{"formula": "Nb₆Mo₃Fe intermetallic", "sg": "P2₁/m, no. 11", "xc": "r²SCAN", "average net Bader charge per Nb atom [e]": 0.43, "average net Bader charge per Mo atom [e]": -0.62, "average net Bader charge per Fe atom [e]": -0.71}
{"formula": "Cu₆AlGe (copper aluminum germanide)", "sg": "Pmm2, no. 25", "xc": "r²SCAN", "average net Bader charge per Cu atom [e]": -0.25, "average net Bader charge per Al atom [e]": 1.56, "average net Bader charge per Ge atom [e]": -0.07}
{"formula": "Pd₁₅AuSn₄ intermetallic", "sg": "P4/mmm, no. 123", "xc": "r²SCAN", "average net Bader charge per Pd atom [e]": -0.22, "average net Bader charge per Au atom [e]": -0.19, "average net Bader charge per Sn atom [e]": 0.89}
{"formula": "Ca(SH)₂", "sg": "P3̄m1, no. 164", "xc": "r2SCAN+rVV10", "average net Bader charge per Ca atom [e]": 1.55, "average net Bader charge per H atom [e]": 0.00, "average net Bader charge per S atom [e]": -0.78}
{"formula": "RuZn₈ intermetallic", "sg": "I4/mmm, no. 139", "xc": "r²SCAN", "average net Bader charge per Ru atom [e]": -0.58, "average net Bader charge per Zn atom [e]": 0.07}
{"formula": "NiPt₂Se₄ (nickel platinum selenide)", "sg": "Fd3̄m, no. 227", "xc": "r²SCAN", "average net Bader charge per Ni atom [e]": 0.33, "average net Bader charge per Pt atom [e]": 0.18, "average net Bader charge per Se atom [e]": -0.17}
{"formula": "La₆PtTe₅ (lanthanum platinum telluride)", "sg": "C2/m, no. 12", "xc": "r2SCAN+rVV10", "average net Bader charge per La atom [e]": 1.54, "average net Bader charge per Pt atom [e]": -2.32, "average net Bader charge per Te atom [e]": -1.39}
{"formula": "Fe2P2O7", "sg": "C2/m", "xc": "r2SCAN+U", "average net Bader charge per Fe atom [e]": 1.52, "average net Bader charge per P atom [e]": 3.91, "average net Bader charge per O atom [e]": -1.55}
{"formula": "RbScS2", "sg": "R-3m", "xc": "r²SCAN", "average net Bader charge per Rb atom [e]": 0.80, "average net Bader charge per Sc atom [e]": 1.90, "average net Bader charge per S atom [e]": -1.35}
{"formula": "α-Sm₂S₃", "xc": "r²SCAN", "average net Bader charge per Sm atom [e]": 1.95, "average net Bader charge per S atom [e]": -1.30}
{"formula": "Hf2MoAl", "sg": "Fm-3m", "xc": "r²SCAN", "average net Bader charge per Hf atom [e]": 1.09, "average net Bader charge per Mo atom [e]": -1.52, "average net Bader charge per Al atom [e]": -0.65}
{"formula": "Cs₆Au₂HCl₃", "sg": "C2/m, no. 12", "xc": "r2SCAN+rVV10", "average net Bader charge per Cs atom [e]": 0.81, "average net Bader charge per Au atom [e]": -0.78, "average net Bader charge per H atom [e]": -0.77, "average net Bader charge per Cl atom [e]": -0.85}